{"compound": "LiCaAs", "system": "(001) film, about 8 Å thick, with Cd for the outermost Ca", "method": "PBEsol", "E_vac − E_CBM [eV]": 3.15}
{"compound": "orthorhombic indium gallium arsenide InGa2As3", "space_group": "C2221, no. 20", "system": "(110) facet, 16.5 Å film", "method": "r2SCAN", "E_vac − E_CBM [eV]": 3.71}
{"compound": "NiAs-type BaO", "space_group": "P63/mmc", "system": "(11-20) surface, 15.0 Å film", "measured": "BaO (Fm-3m): electron affinity = 1.3 eV", "method": "optB86b-vdW", "E_vac − E_CBM [eV]": 1.61}
{"compound": "monoclinic Ba2OHI", "space_group": "C2/m, no. 12", "system": "(100) facet, 12.2 Å film", "method": "r2SCAN", "E_vac − E_CBM [eV]": 1.18}
{"compound": "NaTaOCl4", "system": "sheet", "method": "LDA", "E_vac − E_CBM [eV]": 5.28}
{"compound": "HfSHBr", "system": "two-dimensional crystal", "method": "LDA", "remark": "doubtful", "E_vac − E_CBM [eV]": 4.47}
{"compound": "tetragonal Rb4OBr2", "space_group": "I4/mmm, no. 139", "system": "(100) facet, 8.1 Å film", "method": "LDA", "E_vac − E_CBM [eV]": 1.55}
{"compound": "AgBS2", "system": "(100)-oriented film, about 13 Å thick (on the ordered crystal's own axes), with Te for the outermost S", "method": "HISS", "E_vac − E_CBM [eV]": 3.88}
{"compound": "Zn4SSe2Te", "space_group": "R3m", "system": "(11-20) surface, 4.0 Å film", "method": "PBEsol", "E_vac − E_CBM [eV]": 3.20}
{"compound": "orthorhombic lithium zinc chloride LiZnCl3", "space_group": "Cmc21, no. 36", "system": "two-dimensional crystal, 3 layers", "method": "HSE03", "E_vac − E_CBM [eV]": 2.80}
{"compound": "chalcopyrite ZnSnN2", "space_group": "I-42d", "system": "(110) surface, 8.4 Å film", "method": "r2SCAN+SOC", "E_vac − E_CBM [eV]": 4.91}
{"compound": "rhombohedral magnesium lead sulfide MgPbS2", "space_group": "R-3m, no. 166", "system": "(11-20) facet, 7.8 Å film", "method": "PBEsol", "E_vac − E_CBM [eV]": 3.26}